DFT results

AlP (F-43m) at a substitutional Mg doping level of 3.8×10²⁰ cm⁻³ (Al-site dopant fraction x = 1.56%), regularly spaced neutral dopants, constrained to the pristine r2SCAN cell, no SO coupling / LAK on r2SCAN geometries (remark: the same calculation in HSE06 missed its lab check) / optical effective mass of the holes 0.798 m_e / unscreened plasma energy 0.811 eV
HfS2 (P-3m1) with N on 5.56% of the S sites (1.7×10²¹ cm⁻³), bulk layered crystal, periodic array of neutral dopants, at the undoped r2SCAN+rVV10 lattice, no spin-orbit coupling / r2SCAN on r2SCAN+rVV10 geometries (remark: the same calculation in HSE06 missed its lab check) / optical effective mass of the holes 1.02 m_e / unscreened plasma energy 1.49 eV
BAs (F-43m) with Zn on 6.25% of the B sites (2.3×10²¹ cm⁻³), periodic array of neutral dopants, at the undoped r2SCAN lattice, no spin-orbit coupling / HSE06 on r2SCAN geometries (remark: this method missed its lab check; the mass is rough, as the band is strongly mixed) / optical effective mass of the holes 0.385 m_e / unscreened plasma energy 2.86 eV
AlAs (F-43m) with Mg on 6.25% of the Al sites (1.4×10²¹ cm⁻³), periodic array of neutral dopants, at the undoped r2SCAN lattice, no spin-orbit coupling / LAK on r2SCAN geometries (remark: the same calculation in HSE06 missed its lab check) / optical effective mass of the holes 0.644 m_e / unscreened plasma energy 1.71 eV
AlP (F-43m) at a substitutional C doping level of 3.8×10²⁰ cm⁻³ (P-site dopant fraction x = 1.56%), regularly spaced neutral dopants, constrained to the pristine r2SCAN cell, no SO coupling / LAK on r2SCAN geometries (remark: the same calculation in HSE06 missed its lab check) / optical effective mass of the holes 0.675 m_e / unscreened plasma energy 0.881 eV
AlSb (F-43m) at a substitutional Be doping level of 5.4×10²⁰ cm⁻³ (Al-site dopant fraction x = 3.12%), periodic dopant array, charge state q = 0, cell fixed to the undoped r2SCAN+rVV10 lattice, no SOC / TASK on r2SCAN geometries (remark: the same calculation in HSE06 missed its lab check) / optical effective mass of the holes 0.409 m_e / unscreened plasma energy 1.34 eV